| Compound | System | Theory | Remark | Quadrupole coupling C_Q of ¹⁷O [MHz] |
|---|---|---|---|---|
| underdense amorphous InGaZnO4 of density 5.53 g/cm³ | O atom (bonded to 1 Ga and 2 Zn; 3.49 Å from the defect) at an O vacancy (charge 0; the missing O was bonded to 1 Ga and 2 Zn; nearest metals Ga at 1.4 Å, Zn at 1.8 Å, Ga at 2.9 Å, Zn at 3.1 Å and Ga at 3.8 Å) | HSE06 on r²SCAN geometries | such values missed their lab check; a learned potential made the glass | -5.67 |